Simulation summary

Ag4 Mg1 Ni3 Pd1 (space group Imm2, orthorhombic) by GGA-PBEsol => magnetic moment per atom 0.05 μB/atom
Ni3 Si1 (space group I4/mmm, tetragonal), neutral silicon vacancy, 32 atoms/cell by HSE => density of states within about 0.4 eV of the Fermi energy 0.525 states/eV per atom
As3 Cd4 Na1 (space group R-3m, rhombohedral), mercury at the cadmium position (3-fold site), 1 in every 16 substituted by HSE (remark: doubtful: it includes the strain energy of another functional's geometry) => substitutional energy 0.35 eV
ordered Ge3.5Si2.5C (space group R3m, rhombohedral) by HSE => density of states within about 0.4 eV of the Fermi energy 0.042 states/eV per atom